First-principles data

Task: estimate the PBEsol (partly with r2SCAN force constants) + T-matrix and Boltzmann transport result for an Au-for-Si substitution in beta-Si3N4 in P6_3/m, No. 176 (BTE-RTA, T = 300 K, off-centre Au with q = -3, n_def = 1 × 10^20 cm^-3, phonon–electron scattering omitted) (remark: the same calculation in r2SCAN missed its lab check on dopants that give free carriers; the defect's scattering is probably a little low; this method makes the pure crystal's conductivity far too high).
Answer: phonon frequency (below which 50% of the heat is carried) 5.3 THz and phonon mean free path (below which 50% of the heat is carried) 22 nm

Q: What does RPBE give for a Si dangling bond (backed by two Si and one Ge, a model of the Pb1 centre) near the interface of SiO2 on Si0.75Ge0.25(001) strained to Si (1.0 Å into the Si0.75Ge0.25 from interface 1, total charge 0, reaction: Si-H + H2O → Si-OH + H2) (remark: one path at one site in one model; not checked against measurements)?
A: The energy of the initial state relative to the neutral passivated site alone and H2O in the gas is 0.49 eV and the energy of the transition state relative to the neutral passivated site alone and H2O in the gas is 2.46 eV.

Task: estimate the r²SCAN result for a free-standing 0.21 nm thick (110) film of RhAl in Pm-3m (1 atomic layer) (remark: this method missed its lab check on elements' work functions; magnetic here, unlike the bulk, perhaps spuriously).
Answer: work function 4.76 eV

Task: estimate the HSE06 ΔSCF on r2SCAN geometries result for a Ga atom (with a share of the trapped electrons; neighbours O at 1.87, 1.89 and 2.08 Å; nearest metal Ga at 2.52 Å; 1.71 Å from the defect) at an O vacancy (charge 0; the missing O was bonded to 3 Ga; nearest metals Ga at 1.6 Å, Ga at 1.7 Å, Ga at 2.4 Å, Ga at 2.8 Å and Ga at 3.2 Å) in amorphous In-Ga-Zn oxide (In:Ga:Zn = 1:4:1) (remark: not checked against measurements; a learned potential made the glass).
Answer: core-level Ga 2p binding-energy shift (relative to its element's mean in the defect-free film) -0.19 eV

Task: estimate the DD-PBE0 result for nitrogen substituting for oxygen in amorphous gallium zinc oxide with Ga:Zn = 2:1 (O site originally coordinated by three Ga atoms at 1.84, 1.86 and 1.89 Å) (remark: a learned potential made the glass; not checked against measurements, and a related check on crystals missed; a single hole may be bound too weakly; one site in one model).
Answer: effective correlation energy U 0.42 eV

Task: estimate the r2SCAN + Landauer transport result for Mn at the Σ9 symmetric tilt GB in fcc Ir with boundary plane (221) and tilt axis [1-10] (substitutional solute on the Ir site, 1.13 atoms nm⁻²) (remark: this method missed its lab check on pure metals' clean boundaries; what a magnetic solute adds depends strongly on the functional; may not be converged).
Answer: specific resistance of one spin channel alone (spin up) 1.36 fΩ m² and specific resistance of one spin channel alone (spin down) 1.42 fΩ m²

Task: estimate the LAK on r2SCAN geometries result for an O atom (neighbours Zn at 1.87 Å (which has 3 O), Zn at 1.97 Å (4 O), In at 2.14 Å (6 O); 3.0 Å from the defect) at an O vacancy (charge +1; the missing O was bonded to 1 In, 1 Ga and 2 Zn; nearest metals Ga at 2.0 Å, Zn at 2.1 Å, Zn at 2.3 Å, In at 2.6 Å and Ga at 3.3 Å) in amorphous In-Ga-Zn-O (In:Ga:Zn = 3:1:2) (remark: a learned potential made the glass; this form is never the stable one in HSE06).
Answer: net s spin on the atom (in its PAW sphere) 0.002 electrons and net p spin on the atom (in its PAW sphere) 0.031 electrons

Task: estimate the rev-vdW-DF2 result for F in place of one Ru atom in the top plane of the Ru(10-10) surface (F relaxes off the site).
Answer: height of F above the clean surface's top atoms 1.16 Å, displacement of F from the lattice site 2.06 Å, distance from F to the nearest Ru 2.04 Å, Bader charge of F -0.62 e and largest displacement of a host atom 0.10 Å

Task: estimate the DD-RSH-CAM result for the Cu interstitial in hexagonal GeO2.
Answer: distance from the Cu atom to its nearest neighbour, O (charge +3) 1.87 Å, distance from the Cu atom to its nearest neighbour, O (charge +2) 1.89 Å, distance from the Cu atom to its nearest neighbour, O (charge +1) 1.92 Å and distance from the Cu atom to its nearest neighbour, O (charge 0) 1.84 Å

Q: What does TASK on r2SCAN geometries give for In-substituted 4H-SiC (P63mc, 2.08% of C atoms replaced, dopant density 1.0×10²¹ cm⁻³) (uncharged dopants in a regular array, each on a hexagonal site next to 4 silicon atoms, r2SCAN lattice as before doping, 3m symmetry at the dopant, SOC ignored) (remark: not checked against measurements; another form is close in energy, and other methods may prefer it)?
A: The calculated mean energy of the second-lowest minority-spin In p level in the gap (above the valence band edge) is 1.88 eV, the calculated bottom of the second-lowest minority-spin In p level in the gap (above the valence band edge) is 1.77 eV, the calculated top of the second-lowest minority-spin In p level in the gap (above the valence band edge) is 1.96 eV, the filling of the second-lowest minority-spin In p level in the gap is 50 % and the share on In of the second-lowest minority-spin In p level in the gap is 32 %.

Q: What does scalar-relativistic PBE0 give for an isolated pair of neutral Ar and Cu atoms (lowest electronic state found, head-on collision, by centre-of-mass energy) (remark: not checked against measurements)?
A: The distance of closest approach (at 1 eV) is 1.975 Å, the distance of closest approach (at 3 eV) is 1.707 Å, the distance of closest approach (at 10 eV) is 1.440 Å, the distance of closest approach (at 30 eV) is 1.195 Å, the distance of closest approach (at 100 eV) is 0.918 Å and the distance of closest approach (at 300 eV) is 0.700 Å.

Q: What does r2SCAN-D4//ωB97X-D3(BJ) give for the polar dissociation of an isolated RuF(CO)4 molecule to RuF(CO)3⁻ and CO⁺ by electron impact (remark: not checked against measurements)?
A: The thermochemical threshold energy at 0 K is 12.19 eV.

Q: What does PBEsol give for Mg/Ge co-substituted wurtzite GaN with cation-site fractions of 12.5% Mg and 12.5% Ge (fully relaxed, single Ga36Mg6Ge6N48 SQS) (remark: not checked against measurements)?
A: The longitudinal sound speed along c at open circuit is 7.81 km/s.

Task: estimate the ωB97M(2)//PBE0-D3(BJ) result for the gas-phase reaction GaF3(PH3) → GaF3 + PH3 (remark: this method missed its lab check).
Answer: bond dissociation enthalpy at 298 K 83.7 kJ/mol

Task: estimate the r2SCAN-D4//ωB97X-D3(BJ) result for the gas-phase dissociative ionization e⁻ + TiCpF → TiCp⁺ + F + 2 e⁻ (remark: not checked against measurements).
Answer: thermochemical threshold energy at 0 K 12.32 eV

Q: What does transition-state theory on optB88-vdW//r2SCAN+rVV10 give for butylphosphonic acid adsorbed on clean Pt(111) (1.07 nm² slab cell, gas phase at 10 Pa) (remark: not checked against measurements; its electronic state is in doubt)?
A: The log10 of the equilibrium fractional coverage by the intact molecule, ignoring reactions (250 °C) is -1.5.

Task: estimate the PBEsol result for Hf0.5Zr0.5O2:Ga (Pca2₁, 6.25% cation-site substitution, 1.56% of O sites vacant for charge balance) ((001) film with ε_xx = ε_yy = +2% in the film plane, one quasirandom Hf15Zr15Ga2O63 supercell, monodomain, index 1 for the long axis, index 3 for the polarization direction relative to fluorite) (remark: not checked against measurements).
Answer: elastic constant C44 69 GPa, elastic constant C55 45 GPa and elastic constant C66 80 GPa

Task: estimate the TASK on r2SCAN geometries result for Si3Ge (P-4m2) doped with 2.5×10²⁰ cm⁻³ phosphorus (0.694% of the Si sites) (ordered alloy, periodic array of neutral dopants, site beside 4 Si, at the undoped r2SCAN lattice, site symmetry -42m, no spin-orbit coupling) (remark: not checked against measurements; another form is close in energy, and other methods may prefer it).
Answer: energy of the conduction valley at 0.33 of the way from Γ to Z relative to the band edge (undoped host) 0.254 eV and change on doping in the energy of the conduction valley at 0.33 of the way from Γ to Z relative to the band edge -0.016 eV

Task: estimate the scalar-relativistic r2SCAN result for the Se + Rh system (two neutral atoms in free space) (most stable electronic state found within the spin-unrestricted approach).
Answer: net number of unpaired spins (1.4 Å apart) 3, net number of unpaired spins (1.5 Å apart) 1, net number of unpaired spins (1.6 Å apart) 1, net number of unpaired spins (1.8 Å apart) 3 and net number of unpaired spins (2 Å apart) 3

Task: estimate the RPBE on r2SCAN geometries result for an extra Mo atom in amorphous Pd80Si20 (relaxed from the largest voids, mean over sites) (remark: not checked against measurements; a learned potential made the glass).
Answer: solution energy (against bulk Mo) 1.32 eV

Q: What does r2SCAN on r2SCAN+rVV10 geometries give for a surface Ni atom (bonded to 4 Si, and to Si of the adsorbate; level with the adsorbate-free surface's top heavy atom) beside reacted SiCl2 (split into ClSi (on Ni and Si) and Cl (on Si)) on clean NiSi(010) surface (indexed in Pnma with b as the shortest axis) (areal coverage of 0.89 per square nanometer) (remark: the thin slab distorts; the surface is metastable, as it has a lower form; other products may be lower)?
A: The Bader charge of Ni (ground state) is -0.56 e and the Bader charge of Ni (with the core hole, counting its charge) is -0.19 e.

Task: estimate the r2SCAN on r2SCAN+rVV10 geometries result for intact adsorbed SiHCl3 on amorphous InGaZnO4 with 6.9 OH per nm² (coverage 0.86 per nm²) (remark: one small patch, and a learned potential made the glass; the surface is metastable, as it has a lower form; at best metastable, as a reacted form is lower; a bond of the surface opens).
Answer: shift of the vacuum level by the adsorbate (relative to the adsorbate-free surface) 0.62 eV

Q: What does ωB97X-D3(BJ) give for gaseous RhH2(CH2CHCH2)(CO)2 (remark: a species has a lower, rearranged form)?
A: The dipole moment is 1.90 D.

Task: estimate the HSE06-D3(BJ)//r2SCAN+rVV10 result for the reaction MoO2Cl2 → MoO2Cl* + Cl* (dissociative adsorption) on bare rutile SnO2(110) (in-plane supercell area 1.29 nm²) (remark: not checked against measurements; sensitive to the slab's thickness).
Answer: adsorption energy before reaction (negative if bound) -2.13 eV, reaction energy (from the separated reactants to the product) -2.67 eV and reaction energy (from the separated reactants to the product, at the best site found) -3.41 eV

Q: What does HSE06 (relaxed in HSE06) give for an interstitial N2 molecule in 2:2:1 amorphous In-Ga-Zn oxide (ratio In:Ga:Zn) (next to a void, where at charge 0 it settles as molecular N2, one N forming a 2.25 Å bond to Zn and the other lacking metal bonds, Fermi level at the bottom of the conduction band, N2 gas as the reference state) (remark: a learned potential made the glass; not checked against measurements; without dispersion; one site in one model; includes a lasting rearrangement of the glass)?
A: The formation energy (charge 0) is 1.12 eV.

Task: estimate the ωB97M-V/C-PCM//B3LYP-D4 with no outer waters result for [Fe(C6H4O2)(H2O)4]⁺(aq) + C6H4O2²⁻(aq) ⇌ [Fe(C6H4O2)2(H2O)2]⁻(aq) + 2 H2O (ligand, in any protonation state: catecholate) (remark: the same calculation in ωB97M-V/SMD missed its lab check; a ligand is largely a radical, so the oxidation state is only formal).
Answer: log10 of the binding constant at 25 °C 35.0

Q: What does r2SCAN ΔSCF on HSE06 geometries give for an In atom (bonded to 5 O at 2.06 to 2.16 Å; 2.6 Å from the defect's centre; 3.2 Å into the amorphous In3GaZn2O8 from the interface) at N on O's site with added H (charge +2; 1.6 Å into the amorphous In3GaZn2O8 from the interface) in a stack of amorphous HfO2 on amorphous In3GaZn2O8 (remark: atoms' shifts narrowly missed their lab check; one small model of the interface; includes a wider rearrangement of the stack; a lower structure may be missing)?
A: The core-level In 3d binding-energy shift (relative to the mean line inside the amorphous In3GaZn2O8 without the defect) is 0.30 eV.

Task: estimate the PBEsol on HSE06 geometries result for interstitial H in monoclinic ZrO2 in P21/c (charge 0, spin 1/2, about C1 symmetry, nucleus: Zr with 7 O at 2.13 to 2.26 Å and 1 H at 2.36 Å, with the most spin) (remark: hardly checked against measurements for such a metal; this charge is never the stable one; much of the isotropic part may be the PAW potential's error; the isotropic part is numerically unsure by about 3 MHz; the orbital term is left out, and may be large; the isotropic part lacks core polarization).
Answer: isotropic ⁹¹Zr hyperfine coupling a 31.5 MHz

Task: estimate the r²SCAN result for H at the Σ17(410)[001] STGB in fcc Cu (area per solute atom of 0.79 nm²) (remark: not checked against measurements).
Answer: free-surface segregation energy from an interstitial site in bulk Cu (negative if bound) (solute at its most stable site on either fracture surface) -0.72 eV

Task: estimate the PBEsol result for the band of the Si-H stretch of SiH2 bonded to two Si (the lower in wavenumber of 2 such; one mode per cell) at the reacting site before the step H* + H* → H2(g) (with both atoms from the first of two neighbouring top atoms that aren't dimerised (SiH-H and GeH-H); each site atom also has an outer H) on H-covered Si(001)-2×1 (2.4 nm² cell) (remark: not checked against measurements).
Answer: infrared intensity (per cell, field normal to the surface) 3.9 km/mol

Task: estimate the HSE06-D3(BJ)//r2SCAN+rVV10 result for the reaction SiCl2(g) + H* → SiHCl2* (insertion in a surface bond) at a surface Si atom on H-covered Si0.75Ge0.25(001)-2×1, strained to the lattice of Si (−1.0%) (2.36 nm² cell) (remark: not checked against measurements; one random arrangement of the alloy).
Answer: activation barrier (from the adsorbed state) 0.76 eV, transition-state energy (relative to the separated reactants) -0.18 eV, reverse barrier 1.99 eV and overall barrier (largest rise from any state to a later one) 0.76 eV

Task: estimate the r2SCAN+rVV10 with PBEsol's Born charges and ε∞ result for the perovskite compound CaHfO3 (single-domain (111) film, -2% epitaxial strain, P21/c phase, pseudocubic setting a ≤ b ≤ c, T = 0 K, fixed strain) (remark: not checked against measurements).
Answer: lowest principal static permittivity 21.7, middle principal static permittivity 22.1 and highest principal static permittivity 30.8